Computed values

We ran RPBE on a niobium indium carbide MAX phase(10-10) slab and found that its adsorption energy of O by RPBE is -1.254 eV. We ran RPBE on a NiY3(010) slab (space group Pnma, orthorhombic) and found that its adsorption energy of O by RPBE is -3.30 eV. We ran RPBE on the (0001) surface of CuGeAsSe (space group R3m) (remark: relaxed again to a volume 9% larger than its try's) and found that its adsorption energy of O by RPBE is 1.12 eV, its adsorption energy of CO by RPBE is -0.57 eV and its adsorption energy of O less that of CO by RPBE is 1.69 eV. When a Co12Sc2P7(12-31) slab (space group P-6, hexagonal) is calculated with RPBE, the adsorption energy of O by RPBE is -0.96 eV. We ran RPBE on a Ni2ScGe(110) slab (space group Fm-3m, cubic) and found that its adsorption energy of O by RPBE is -1.944 eV. When Ir3Se8 (space group R-3, rhombohedral) is calculated with RPBE (remark: +0.98 eV on another face), the adsorption energy of O by RPBE is 1.85 eV. We ran RPBE on a CuNbSi(210) slab (space group Pnma, orthorhombic) (slab: large) and found that its adsorption energy of O by RPBE is -1.057 eV. We ran RPBE on a cubic nickel diphosphide(100) slab (space group Pa-3, cubic) and found that its adsorption energy of O by RPBE is 0.36 eV, its adsorption energy of C by RPBE is 3.37 eV and its adsorption energy of C less that of O by RPBE is 3.014 eV. When an orthorhombic palladium monosilicide(011) slab is calculated with RPBE, the adsorption energy of O by RPBE is -0.23 eV, the adsorption energy of CO by RPBE is -0.40 eV and the adsorption energy of O less that of CO by RPBE is 0.18 eV. We ran RPBE on a Hf3CSb(010) slab (space group Cmcm, orthorhombic) and found that its adsorption energy of O by RPBE is -2.637 eV. We ran RPBE on an IrLuSi(101) slab (space group Pnma, orthorhombic) and found that its adsorption energy of O by RPBE is -1.911 eV. When a Mn4Ce3Si4(001) slab (space group Immm, orthorhombic) is calculated with RPBE, the adsorption energy of O by RPBE is -2.48 eV, the adsorption energy of N by RPBE is -1.79 eV and the adsorption energy of N less that of O by RPBE is 0.692 eV.